Computed values

(112̄0) CsMnInCl₆ surface (P312), film thickness 13.1 Å
functional: GGA-PBEsol
largest spin moment on one atom: 4.426 μB